Calculated properties

1. CuRh3O6 (space group Cmmm): r2SCAN+U average QTAIM atomic volume of Cu 10.3 Å3, average QTAIM atomic volume of Rh 12.3 Å3, average QTAIM atomic volume of O 10.3 Å3